[PBE] Mn(001) (#225), 13.8 Å film (remark: doubtful): density of electronic states g(E) within roughly 0.2 eV on either side of the Fermi level = 1.587 states/eV per atom